The (100) surface of Li2Bi2Se3S [Imm2] (11.2 Å film) was studied in PET-OMAD-S (machine-learned potential), where its surface energy equals 0.2 J/m².

Within GGA-PBEsol, the (11-20) surface of InGa2ScN4 [P3m1] (6.7 Å film) is found to have an ionization potential of 5.1 eV.